Calculated properties

formula, space group, system, method, tensile surface stress averaged over directions [N/m]
AlZn3Au4La2 (0 0 1), P-4m2, terminated by a half-occupied layer of Au over Zn, r2SCAN, 1.0
CoTaB2 (0 0 1), Pnma, terminated by B over Ta, r2SCAN, 4.3
SbTeSe3 (1 1 0), P21/m, terminated by a half-occupied layer of Sb over Te, r2SCAN+rVV10, 0.1
Al4Ba (0 0 1), I4/mmm, terminated by a half-occupied layer of Ba over Al, r2SCAN, 1.2
Sc3Sb2Se (0 1 1), Immm, terminated by a half-occupied layer of Se over Sc, r2SCAN, -0.4
Sc2Rb3Cl9 (11-20), R-3c, terminated by Rb2Cl2 over RbCl, r2SCAN+rVV10, 0.0
Rh6Mg5Y (1 0 0), Cmmm, terminated by Rh6Mg5Y over Rh6Mg5Y, r2SCAN, 1.7
La4N2S3 (1 0 0), Pnnm, terminated by a half-occupied layer of S over N, r2SCAN, 0.6
Zn4Ba3Si2 (1 0 0), C2/m, terminated by a half-occupied layer of Ba over Zn and Si, r2SCAN, 0.1
In5Co2Zr4 (0 0 1), P2/m, terminated by a half-occupied layer of In over In and Zr, r2SCAN, 1.2
cubic potassium hexachlorotellurate (3 1 1), Fm-3m, terminated by Cl (out of KCl3) over KCl2 (out of KCl3) and Te, r2SCAN+rVV10, -0.2
Al3Ir (0001), P63/mmc, terminated by Al over IrAl, r2SCAN, 1.3
Au5SrBa5 (0 1 0), C2/m, terminated by Au5SrBa5 over Au5SrBa5, r2SCAN, 0.3
NaKGeO3 (0 1 0), Pna21, terminated by K over O, r2SCAN, 0.2
MgCuLaS3 (1 0 0), P21/m, terminated by S over Mg, r2SCAN, -0.1
Ta4ScC4 (3 1 0), I4/m, terminated by Ta over ScTa2C4, r2SCAN, 3.9
C15b Ni4MgLa (1 1 0), -, terminated by a half-occupied layer of Ni over LaMgNi2, r2SCAN, 1.9
Cd2OSe (1 0 2), I-42d, terminated by Cd over Cd2O2Se2, r2SCAN, 0.0
γ-copper pyrovanadate (1 -1 0), -, terminated by Cu2O over 3 O, r2SCAN, -0.7
KN3H8 (0 1 0), C2221, terminated by 2 H over 2 N, r2SCAN+rVV10, 0.3
TlLa3C (1 1 1), Pm-3m, terminated by a half-occupied layer of C over La3Tl, r2SCAN, 0.9
Sr3Ga4, Immm, "(013) surface, ending in half a plane of Sr over Ga", r2SCAN, -0.1
ScGeSe, P4/nmm, "(101) surface, ending in Se over Ge", r2SCAN, -0.6
Cu2YSi2 (1 0 3), I4/mmm, terminated by Cu over Si, r2SCAN, 0.5
YTlTe2 (01-12), R-3m, terminated by Te over TlY, r2SCAN+rVV10, 0.2
Zn(TFSI)2 (0 0 1), P21/c, "terminated by F (out of NOF) over F, CF, NO (out of NOF), S, OF, S, O, C, O, ZnF4, O, C, O, S, OF, S and NOF", r2SCAN+rVV10, 0.0
PdNF, P-1, "(110) surface, ending in PdNF over PdNF", r2SCAN+rVV10, 0.9
Co2CaAs2 (1 0 1), I4/mmm, terminated by As over Co, r2SCAN, 0.5
BeHg2Te3 (0 1 0), Cmc21, terminated by Te over Be, r2SCAN+rVV10, 0.1
rock-salt thorium monocarbide (1 1 0), -, terminated by a half-occupied layer of ThC over ThC, r2SCAN, 1.1
Ni4Nb9Ge (1 0 0), I4/mcm, terminated by a half-occupied layer of NbGe over Nb, r2SCAN, 3.1
PtAgAsS2 (0 1 0), Cmc21, terminated by Ag over S, r2SCAN, -0.7